{"formula": "BaGe2O5 (barium digermanate)", "sg": "Cmce, no. 64", "case": "substitutional lanthanum impurity at the barium site", "xc": "a hydrogen-like model (on r2SCAN's band mass)", "remark": "a hydrogen-like estimate", "donor level below the CBM (HSE06) [eV]": 0.02, "deepest defect level from the nearest band edge (HSE06) [eV]": 0.02}
{"formula": "Cd3Te2Se", "sg": "Cc", "case": "Rh on Cd's site", "xc": "the study of a defect in HSE06 (with r2SCAN+rVV10's lattice and size correction)", "donor level below the CBM (HSE06) [eV]": 1.43, "HSE06 defect acceptor level above the VBM [eV]": 1.35, "deepest defect level from the nearest band edge (HSE06) [eV]": 0.11}
{"formula": "cubic lanthanum oxide", "sg": "Ia-3, no. 206", "case": "substitutional chlorine impurity at the oxygen site", "xc": "the study of a defect in HSE06 (with r2SCAN's lattice and size correction)", "donor level below the CBM (HSE06) [eV]": 0.64, "deepest defect level from the nearest band edge (HSE06) [eV]": 0.64}
{"formula": "As3 Sb1 Te6", "sg": "P21/m, no. 11", "case": "hydrogen interstitial defect", "xc": "the study of a defect in HSE06 (with r2SCAN+rVV10's lattice and size correction)", "donor level below the CBM (HSE06) [eV]": 0.37, "HSE06 defect acceptor level above the VBM [eV]": 0.37, "deepest defect level from the nearest band edge (HSE06) [eV]": 0.37, "E_f(H_i⁺, E_F = E_VBM) from HSE06 referenced to H2(g) [eV]": 0.95}
{"formula": "Nd1 Sb3 Se6", "sg": "P21/m, no. 11", "case": "antimony monovacancy", "xc": "the study of a defect in HSE06 (with r2SCAN+rVV10's lattice and size correction)", "remark": "4f levels left out", "donor level below the CBM (HSE06) [eV]": 0.79, "HSE06 defect acceptor level above the VBM [eV]": 0.35}
{"formula": "ordered Mg0.75Zn0.25O", "sg": "Pm-3m, no. 221", "case": "substitutional gallium impurity at the magnesium site", "xc": "a hydrogen-like model (on r2SCAN's band mass)", "remark": "a hydrogen-like estimate", "donor level below the CBM (HSE06) [eV]": 0.03, "deepest defect level from the nearest band edge (HSE06) [eV]": 0.03}
{"formula": "Ag2 As1 Cu1 O4", "sg": "P1, no. 1", "case": "substitutional platinum impurity at the silver site", "xc": "the study of a defect in HSE06 (with r2SCAN's lattice and size correction)", "donor level below the CBM (HSE06) [eV]": 0.65, "deepest defect level from the nearest band edge (HSE06) [eV]": 0.41}
{"formula": "stannite Cu2HgSnSe4", "sg": "I-42m, no. 121", "case": "substitutional lithium impurity at the tin site", "xc": "a hydrogen-like model (on r2SCAN's band mass)", "remark": "a hydrogen-like estimate", "donor level below the CBM (HSE06) [eV]": 0.01, "deepest defect level from the nearest band edge (HSE06) [eV]": 0.01}
{"formula": "SnSiO3", "sg": "P2/c", "case": "Sb on Sn's site", "xc": "the study of a defect in HSE06 (with r2SCAN's lattice and size correction)", "donor level below the CBM (HSE06) [eV]": 0.79, "HSE06 defect acceptor level above the VBM [eV]": 2.68, "deepest defect level from the nearest band edge (HSE06) [eV]": 0.79}
{"formula": "Bi2 Ge3 O9", "sg": "P63/m, no. 176", "case": "substitutional tellurium impurity at the germanium site", "xc": "the study of a defect in HSE06 (with r2SCAN's lattice and size correction)", "donor level below the CBM (HSE06) [eV]": 3.19, "deepest defect level from the nearest band edge (HSE06) [eV]": 1.44}
{"formula": "alpha-germanium monosulfide", "case": "substitutional chromium impurity at the germanium site", "xc": "the study of a defect in HSE06 (with r2SCAN+rVV10's lattice and size correction)", "donor level below the CBM (HSE06) [eV]": 1.58, "HSE06 defect acceptor level above the VBM [eV]": 1.51, "deepest defect level from the nearest band edge (HSE06) [eV]": 0.18}
{"formula": "Cd1 S3 Zn2", "sg": "Cc, no. 9", "case": "substitutional molybdenum impurity at the cadmium site", "xc": "the study of a defect in HSE06 (with r2SCAN's lattice and size correction)", "donor level below the CBM (HSE06) [eV]": 0.49, "deepest defect level from the nearest band edge (HSE06) [eV]": 1.14}
{"formula": "ordered Ba0.5Sr0.5TiO3", "sg": "I4mm, no. 107", "case": "strontium on the barium site", "xc": "the study of a defect in HSE06 (with r2SCAN's lattice and size correction)", "donor level below the CBM (HSE06) [eV]": 2.88, "deepest defect level from the nearest band edge (HSE06) [eV]": 0.51}
{"formula": "monoclinic ZrO2", "sg": "P21/c", "case": "interstitial Cu", "xc": "the study of a defect in HSE06 (with r2SCAN's lattice and size correction)", "donor level below the CBM (HSE06) [eV]": 0.63, "HSE06 defect acceptor level above the VBM [eV]": 4.63, "deepest defect level from the nearest band edge (HSE06) [eV]": 2.47}
{"formula": "Ca1 O7 Ti3", "sg": "Pnma, no. 62", "case": "substitutional antimony impurity at the titanium site", "xc": "the study of a defect in HSE06 (with r2SCAN's lattice and size correction)", "donor level below the CBM (HSE06) [eV]": 1.73, "HSE06 defect acceptor level above the VBM [eV]": 3.08, "deepest defect level from the nearest band edge (HSE06) [eV]": 1.73}
{"formula": "Sm2As4O9", "sg": "P-1", "case": "Ge on As's site", "xc": "the study of a defect in HSE06 (with r2SCAN's lattice and size correction)", "remark": "4f levels left out", "donor level below the CBM (HSE06) [eV]": 2.42, "HSE06 defect acceptor level above the VBM [eV]": 2.07, "deepest defect level from the nearest band edge (HSE06) [eV]": 2.07}
{"formula": "Bi10 Ca2 O17", "sg": "P1, no. 1", "case": "substitutional niobium impurity at the bismuth site", "xc": "the study of a defect in HSE06 (with r2SCAN+rVV10's lattice and size correction)", "donor level below the CBM (HSE06) [eV]": 0.05, "deepest defect level from the nearest band edge (HSE06) [eV]": 1.22}
{"formula": "β-lead(II) oxide", "sg": "Pbcm, no. 57", "case": "substitutional copper impurity at the lead site", "xc": "the study of a defect in HSE06 (with r2SCAN+rVV10's lattice and size correction)", "donor level below the CBM (HSE06) [eV]": 2.45, "HSE06 defect acceptor level above the VBM [eV]": 2.27, "deepest defect level from the nearest band edge (HSE06) [eV]": 0.72}
{"formula": "ZnIn2SnSb4", "sg": "I-42m", "case": "C on In's site", "xc": "a hydrogen-like model (on r2SCAN's band mass)", "remark": "a hydrogen-like estimate", "donor level below the CBM (HSE06) [eV]": 0.00, "deepest defect level from the nearest band edge (HSE06) [eV]": 0.00}
{"formula": "cubic scandium oxide", "case": "substitutional molybdenum impurity at the scandium site", "xc": "the study of a defect in HSE06 (with r2SCAN's lattice and size correction)", "donor level below the CBM (HSE06) [eV]": 2.51, "HSE06 defect acceptor level above the VBM [eV]": 5.50, "deepest defect level from the nearest band edge (HSE06) [eV]": 2.54}
{"formula": "ordered Mg0.125Cd0.875O", "sg": "P3m1, no. 156", "case": "substitutional antimony impurity at the magnesium site", "xc": "a hydrogen-like model (on r2SCAN's band mass)", "remark": "a hydrogen-like estimate", "donor level below the CBM (HSE06) [eV]": 0.02}
{"formula": "ordered Cd0.5Zn0.5SnAs2", "sg": "I-4, no. 82", "case": "substitutional gallium impurity at the zinc site", "xc": "a hydrogen-like model (on r2SCAN's band mass)", "remark": "a hydrogen-like estimate", "donor level below the CBM (HSE06) [eV]": 0.00, "deepest defect level from the nearest band edge (HSE06) [eV]": 0.00}
{"formula": "ordered Sr0.5Ca0.5UO4", "sg": "R-3m, no. 166", "case": "substitutional scandium impurity at the calcium site", "xc": "the study of a defect in HSE06 (with r2SCAN's lattice and size correction)", "donor level below the CBM (HSE06) [eV]": 1.11, "deepest defect level from the nearest band edge (HSE06) [eV]": 1.11}
{"formula": "o-hafnium oxide", "sg": "Pca21, no. 29", "case": "substitutional fluorine impurity at the oxygen site", "xc": "the study of a defect in HSE06 (with r2SCAN's lattice and size correction)", "donor level below the CBM (HSE06) [eV]": 0.56, "HSE06 defect acceptor level above the VBM [eV]": 5.52, "deepest defect level from the nearest band edge (HSE06) [eV]": 0.56}
{"formula": "rock-salt strontium oxide", "case": "substitutional yttrium impurity at the strontium site", "xc": "a hydrogen-like model (on r2SCAN's band mass)", "remark": "a hydrogen-like estimate", "donor level below the CBM (HSE06) [eV]": 0.02, "deepest defect level from the nearest band edge (HSE06) [eV]": 0.02}
{"formula": "BeSiAsP", "sg": "Cc", "case": "Te on As's site", "xc": "a hydrogen-like model (on r2SCAN's band mass)", "remark": "a hydrogen-like estimate", "donor level below the CBM (HSE06) [eV]": 0.04, "deepest defect level from the nearest band edge (HSE06) [eV]": 0.04}
{"formula": "Al1 Cd1 Sb1 Se1", "sg": "R3m, no. 160", "case": "substitutional ruthenium impurity at the aluminum site", "xc": "the study of a defect in HSE06 (with r2SCAN's lattice and size correction)", "donor level below the CBM (HSE06) [eV]": 0.49, "HSE06 defect acceptor level above the VBM [eV]": 1.13, "deepest defect level from the nearest band edge (HSE06) [eV]": 0.49}
{"formula": "stibnite-type BiSbSe3", "case": "tellurium interstitial defect", "xc": "the study of a defect in HSE06 (with r2SCAN+rVV10's lattice and size correction)", "donor level below the CBM (HSE06) [eV]": 0.70, "HSE06 defect acceptor level above the VBM [eV]": 1.37, "deepest defect level from the nearest band edge (HSE06) [eV]": 0.70}
{"formula": "Ca4O(PO4)2", "sg": "P21", "case": "Ga on Ca's site", "xc": "the study of a defect in HSE06 (with r2SCAN's lattice and size correction)", "donor level below the CBM (HSE06) [eV]": 2.35, "HSE06 defect acceptor level above the VBM [eV]": 3.89, "deepest defect level from the nearest band edge (HSE06) [eV]": 2.35}
{"formula": "ordered PbZr0.5Ti0.5O3", "sg": "I4mm, no. 107", "case": "interstitial lead", "xc": "the study of a defect in HSE06 (with r2SCAN's lattice and size correction)", "donor level below the CBM (HSE06) [eV]": 0.47, "deepest defect level from the nearest band edge (HSE06) [eV]": 1.57}
{"formula": "realgar (tetraarsenic tetrasulfide)", "case": "phosphorus interstitial defect", "xc": "the study of a defect in HSE06 (with r2SCAN+rVV10's lattice and size correction)", "donor level below the CBM (HSE06) [eV]": 1.99, "HSE06 defect acceptor level above the VBM [eV]": 1.07, "deepest defect level from the nearest band edge (HSE06) [eV]": 1.07}
{"formula": "Sn2O3 (tin sesquioxide)", "sg": "R-3, no. 148", "case": "substitutional arsenic impurity at the tin site", "xc": "the study of a defect in HSE06 (with r2SCAN+rVV10's lattice and size correction)", "donor level below the CBM (HSE06) [eV]": 1.48, "HSE06 defect acceptor level above the VBM [eV]": 1.76, "deepest defect level from the nearest band edge (HSE06) [eV]": 1.48}